W3MoSe6Te2 (P3m1), biaxially strained by +1.5% in the (0001) plane by PBE+D3(BJ) (remark: doubtful) => average electron effective mass 0.58 m_0
Li8PbO6 (R-3) by DFT-PBEsol => average electron effective mass 0.66 m_0
B2PN, two-dimensional (2D) nanosheet, uniaxial strain of +1.6% parallel to the shortest primitive vector, no Poisson relaxation by GFN1-xTB (tight binding) => average electron effective mass 0.57 m_0
ScBi2FeO6 (R3) by r2SCAN+rVV10 (remark: not the ground state; doubtful) => average electron effective mass 3.60 m_0
NaAu3S2 (Fd-3m) by DFT-PBE => average electron effective mass 0.14 m_0
CaCdSi2O6 (C2/c) by DFT (r2SCAN) => average electron effective mass 0.43 m_0
YGaAl2O6 (Pm) by DFT-PBEsol => average electron effective mass 0.40 m_0
NaAuRe2O8 (I-4), at 1.5 GPa by DFT-PBE => average electron effective mass 0.75 m_0
MgZnO2 (C2/m), uniaxially strained by -3.6% along [100] by DFT-PBEsol => average electron effective mass 0.28 m_0
InAlSb2 (P-4m2), +4.5% shear, axes [001] and [110] by DFT-PBE (remark: doubtful) => average electron effective mass 0.05 m_0
Ba2ZrSnO6 (P4/mmm) by DFT-PBEsol => average electron effective mass 0.40 m_0
LiGaSiO4 (C2/m) by DFT-PBEsol => average electron effective mass 0.41 m_0
InSb3S6 (R3m) by vdW-DF-C09 => average electron effective mass 0.22 m_0
GeS, two-dimensional (2D) nanosheet by DFT (LDA) => average electron effective mass 0.40 m_0
Mg3SSe2 (Imm2) by PBE+D3(BJ) => average electron effective mass 0.22 m_0
Ge2NF (Aem2) by rev-vdW-DF2 => average electron effective mass 0.30 m_0
SrFI (P4/nmm) by DFT (r2SCAN) => average electron effective mass 0.45 m_0
InGa2Al2As5 (Cm), uniaxially strained by +1% along [010] by DFT-PBEsol => average electron effective mass 0.04 m_0
TaVO5 (P2/m) by DFT-PBEsol (remark: doubtful) => average electron effective mass 0.57 m_0
InGaAl2O6 (R3), +1.2% biaxial strain in the (0001) plane by WC => average electron effective mass 0.27 m_0
Mg2Zn3O5 (R3m) by DFT (r2SCAN) => average electron effective mass 0.27 m_0
K2ZrO3 (Pnma), +6.75% shear, axes [001] and [010] by DFT-PBEsol => average electron effective mass 0.52 m_0
In4Te2SeS (P3m1), -1.5% biaxial strain in the (0001) plane by PBE+D3(BJ) => average electron effective mass 0.08 m_0
AlTaO4 (P-4m2) by DFT (r2SCAN) (remark: doubtful) => average electron effective mass 0.86 m_0